Cs2Sb3O(PO4)3 [P-1]
functional: HSE06
calculated bandgap: 5.1 eV

Sr2ZnTiS5 [Cmc21]
functional: HSE06
calculated bandgap: 1.3 eV

CsNaPtCl6 [#149]
functional: r²SCAN+rVV10
calculated bandgap: 2.5 eV

CoSO4·H2O [C2/c]
functional: HSE06
calculated bandgap: 4.9 eV

Lu2GeO5 [#14]
functional: GW (G₀W₀@r²SCAN)
calculated bandgap: 6.2 eV

Ta3SbS8 [#186]
functional: HSE06
calculated bandgap: 0.0 eV

WMo3Te6Se2 [#187]
functional: HSE06
calculated bandgap: 0.8 eV

LiMn3Ti2O10 [#1]
functional: r²SCAN+U
calculated bandgap: 2.2 eV

C8H15NO2 [#2]
functional: HSE06
calculated bandgap: 6.8 eV

RbTlZnF6 [P312]
functional: r²SCAN
calculated bandgap: 3.5 eV

KNaPo [#62]
functional: HSE06
calculated bandgap: 1.9 eV

YMgB5O10 [#14]
functional: HSE06
calculated bandgap: 8.0 eV

CaLaGa3 [Cmcm]
functional: r²SCAN
calculated bandgap: 0.0 eV

K2ThI2Br4 [I4/mmm]
functional: HSE06
calculated bandgap: 4.6 eV

Cs2Pb(SeO3)2 [#166]
functional: HSE06
calculated bandgap: 4.3 eV

IrP3O9 [P-1]
functional: HSE06
calculated bandgap: 4.2 eV